| crystal | symmetry | theory | theoretical widest gap near the Fermi level [eV] | theoretical gap between filled and empty levels [eV] |
|---|---|---|---|---|
| AgIn₅S₄Se₄ | P-42m, No. 111 | HISS | 1.566 | 1.566 |